Computed values

- fluorite titanium dioxide, at a pressure of 6 GPa: DFT (r2SCAN) static k value 287.8 [experimental value: TiO2 (tetragonal) at ambient pressure: static permittivity 100 (at 1 MHz)]
- cubic ordered Ga0.25Al0.75N in #215, +1.6% (001) biaxial strain: DFT-PBEsol static k value 9.1
- CdSnF6 in R-3, +4.5% biaxial strain in the (0001) plane: DFT-PBE static k value 5.6
- cubic sodium selenoantimonate, -1.2% (001) biaxial strain: DFT-PBE (remark: doubtful) static k value 14.2
- hexagonal AgLaO2 in #194: DFT-PBEsol static k value 11.7
- orthorhombic ordered Ge0.5Si0.5O2 in #65, +2% uniaxial deformation along [100], cell otherwise fixed: DFT-PBE static k value 14.5
- orthorhombic titanium orthosilicate in #65, [001] axis strained uniaxially by +1.5%: DFT-PBEsol (remark: doubtful) static k value 98.1 [experimental value: Ti0.5Si0.5O2 (alloy): static permittivity 23 (sol-gel film calcined at 600 C, 0.5 kHz to 13 MHz, approximate)]
- orthorhombic ordered Mg0.5Zn0.5O in #31: DFT-PBE static k value 7.8